DFT results

Calculations on monoclinic HfO2 of space group P21/c doped with La at a 6.25% cation-site fraction and H at a 3.12% anion-site fraction (zero stress, one Hf30La2O62H2 special quasirandom structure (SQS)) with r²SCAN+rVV10 yield an effective CN of H of 2.8 and a mean bond length at H sites of 2.061 Å.